Simulation summary

With GGA-PBEsol, we obtain for Zn<sub>4</sub>CsP<sub>2</sub>As [P4/mmm, #123] (constrained to the CsCd<sub>4</sub>P<sub>2</sub>As lattice) (remark: without LO-TO splitting) an ω<sub>max</sub>(Γ) of 242 1/cm.

Calculations on TiGe [Cmcm] with r²SCAN yield a density of electronic states g(E) within roughly 0.2 eV on either side of the Fermi level of 0.479 states/eV per atom, an isotropically averaged Drude plasma energy of 2.813 eV and a direction-averaged ρλ of 21.61 10⁻¹⁶ Ω m².

With HSE, we obtain for TiCu<sub>3</sub>LiTe<sub>4</sub> [P-43m, #215] (+3% isotropic strain within the (111) plane) an atomic volume of 26.3 A^3/atom.

Calculations on Cd<sub>3</sub>ZnSe<sub>4</sub> [P-43m, #215] with SCAN0 yield a theoretical bandgap energy of 2.52 eV.